HfSiO4(110) grown on cubic TaN(100); r2SCAN+rVV10 (remark: an idealized interface; this method failed its lab check); inverse interface capacitance 1/Ci (ions relaxed): -0.4 m²/F; interface contribution to EOT (relaxed ions): -0.1 angstrom
ferroelectric orthorhombic ZrO2(100) grown on tetragonal MoO2(001); r2SCAN+rVV10 (remark: an idealized interface; this method failed its lab check); inverse interface capacitance 1/Ci (ions relaxed): 2.1 m²/F; interface contribution to EOT (relaxed ions): 0.7 angstrom
AlN(10-10) grown on HfN(100); r2SCAN+rVV10 (remark: an idealized interface; this method failed its lab check); inverse interface capacitance 1/Ci (ions relaxed): -1.2 m²/F; interface contribution to EOT (relaxed ions): -0.4 angstrom
triclinic HfZrO4(110) grown on Ti(10-10), which rearranged; r2SCAN+rVV10 (remark: an idealized interface; this method failed its lab check); inverse interface capacitance 1/Ci (ions relaxed): -0.6 m²/F; interface contribution to EOT (relaxed ions): -0.2 angstrom
HfSiO4(110) grown on RuO2(100); r2SCAN+rVV10 (remark: an idealized interface; this method failed its lab check); inverse interface capacitance 1/Ci (ions relaxed): -0.7 m²/F; interface contribution to EOT (relaxed ions): -0.2 angstrom
ferroelectric orthorhombic HfO2(210) grown on TiAl(101); r2SCAN+rVV10 (remark: an idealized interface; this method failed its lab check); inverse interface capacitance 1/Ci (ions relaxed): -0.1 m²/F; interface contribution to EOT (relaxed ions): 0.0 angstrom
rhombohedral LaAlO3(01-12) grown on Ta(100); r2SCAN+rVV10 (remark: an idealized interface; this method failed its lab check); inverse interface capacitance 1/Ci (ions relaxed): 0.9 m²/F; interface contribution to EOT (relaxed ions): 0.3 angstrom
LaOCl(001) grown on Ru(10-10); r2SCAN+rVV10 (remark: an idealized interface; this method failed its lab check); inverse interface capacitance 1/Ci (ions relaxed): -0.6 m²/F; interface contribution to EOT (relaxed ions): -0.2 angstrom
ferroelectric orthorhombic HfO2(110) grown on Au(110); r2SCAN+rVV10 (remark: an idealized interface; this method failed its lab check); inverse interface capacitance 1/Ci (ions relaxed): 1.6 m²/F; interface contribution to EOT (relaxed ions): 0.6 angstrom
ferroelectric orthorhombic ZrO2(210) grown on Al(111); r2SCAN+rVV10 (remark: an idealized interface; this method failed its lab check); inverse interface capacitance 1/Ci (ions relaxed): 0.2 m²/F; interface contribution to EOT (relaxed ions): 0.1 angstrom
LaOF(101) grown on 1L InSe; r2SCAN+rVV10 (remark: an idealized interface; this method failed its lab check); inverse interface capacitance 1/Ci (ions relaxed): 4.7 m²/F; interface contribution to EOT (relaxed ions): 1.6 angstrom